According to HSE06, VFeF$_{6}$ (space group #148) ((0001) in-plane biaxial strain of +2%, no out-of-plane cell relaxation) has a net magnetic moment μ of 0.4 Bohr magnetons per atom. According to r²SCAN, YScSe$_{2}$ (space group #166) has a heat of formation of -1.9 eV/atom. At the PBEsol level, LiIrSe2 (space group P-3m1, No. 164) shows a heat of formation of -0.7 eV/atom. At the HSE06 level, Pb4SnSTe4 (space group R-3m) (+2% biaxial strain in the (10-10) plane, other dimensions held) (remark: without LO-TO splitting) shows a highest Γ-point phonon frequency of 179 cm⁻¹. At the SG4 level, ScY2AlO6 (space group C2/m) shows a calculated E$_{g}$ (direct) of 4.214 eV. At the optB86b-vdW level, Ca$_{6}$MgCd$_{3}$Al$_{2}$ (space group #107) (remark: doubtful: it includes the strain energy of another functional's geometry) shows a heat of formation of -0.3 eV/atom. At the PET-OMAD-S (machine-learned potential) level, In3Ga2Al2N7 (space group I-4m2) shows a V/N of 13 Å3/atom. According to PBEsol, YTl2BiSe3S (space group Pm) has a heat of formation of -0.9 eV/atom. According to r²SCAN, barium metatantalate (space group #162) (biaxially strained by -1.5% in the (11-20) plane) has a lowest optical phonon frequency at Γ (imaginary shown as negative) of 22.07 cm⁻¹, a ⟨ε$_{∞}$⟩ of 3.739 and a direction-averaged n(0) of 1.933. According to PBEsol, Fr$_{2}$MoOI$_{5}$ (space group #107) (remark: not the ground state) has a V/N of 41 Å3/atom. According to r2SCAN+SOC, WCu (space group #194) has a heat of formation of 1.2 eV/atom. At the PBEsol level, ZnInAlS$_{4}$ (space group #82) shows a m$_{h}$* (harmonic average over directions) of 0.479 m0, a shear modulus (VRH average) of 23.55 GPa, an E$_{Hill}$ of 59.48 GPa, a C11 of 60.35 GPa and a C12 of 28.99 GPa.